DFT results

MgNiGeO4 in Imma was studied in r²SCAN+U, where its Pugh's ratio B/G equals 1.92, its longitudinal sound velocity vL equals 7.90 km s⁻¹, its shear sound velocity equals 4.38 km s⁻¹, its Debye-averaged speed of sound equals 4.88 km s⁻¹, its Debye characteristic temperature equals 675 K and its κL,min equals 2.0 W m-1 K-1.
Within r²SCAN+U, K₉Fe₂O₇ in P2₁3, cubic is found to have a theoretical band gap of 2.48 eV.
Ni7Ga in P-6m2 was studied in r2SCAN, where its volume-normalized absorption cross section of a small nanosphere in water (400–700 nm) equals 16 μm²/μm³ and its volume-normalized absorption cross section of a small nanosphere in water (700–1350 nm) equals 3.7 μm²/μm³.
Sr₂Ta₅O₉ in P4/mmm, tetragonal was studied in r2SCAN, where its cell volume per atom equals 12.9 Å^3/atom.
MnRu₅ in P-62m, hexagonal was studied in r2SCAN, where its number of 3d electrons per manganese atom in filled states equals 5.6, its occupied Mn 3d band centre relative to EF equals -2.64 eV, its number of 4d electrons per ruthenium atom in filled states equals 7.2 and its occupied Ru 4d band centre relative to EF equals -3.14 eV.
InSi₂₃ in Pm-3n, cubic was studied in r2SCAN, where its rigidity modulus equals 52.3 GPa, its Young modulus equals 130 GPa, its Poisson's ratio ν equals 0.24, its ρ equals 2.37 g/cm^3, its bulk modulus equals 82.7 GPa and its universal anisotropy index A^U equals 0.04.
Within r2SCAN, ScIrBi in F-43m, cubic is found to have a lightness in the CIE L*a*b* color space of 70, a CIELAB a* of -4, a CIELAB b* (+ yellow, − blue) of 0.00 and a CIELAB chroma C* of 4.
Nb6ZnIn in Cmmm was studied in r2SCAN, where its spectral width of the indefinite-permittivity range equals 0.00 eV and its mean imaginary dielectric constant ε₂ due to interband transitions at wavelengths of 800 to 2500 nm equals 46.
SrRuRhP₂ in I-4m2, tetragonal was studied in r2SCAN, where its imaginary part of the interband dielectric function at 3 eV equals 11 and its imaginary part of the interband dielectric function at 5 eV equals 7.5.
RaInIO₆ in P312, trigonal was studied in r²SCAN + SOC, where its SOC-induced valence-band spin splitting equals 78 meV and its spin splitting ΔCB equals 0.00 meV.
Sr₂DyMoO₆ in P2₁/c, monoclinic was studied in r²SCAN+U, where its net magnetic moment excluding 4f moments equals 1 μB per formula unit and its magnetization excluding 4f moments equals 0.084 T.
Within r2SCAN, Zr₃O in R-3c, rhombohedral is found to have a zirconium electric field gradient (Vzz) of -3.71 ×10²¹ V/m², an asymmetry parameter η of the Zr EFG tensor of 0.63, a magnitude of the Zr quadrupole coupling constant of 15.8 MHz, a highest Zr NQR frequency of 4.44 MHz, an oxygen electric field gradient (Vzz) of -0.24 ×10²¹ V/m² and an asymmetry parameter η of the O EFG tensor of 0.00.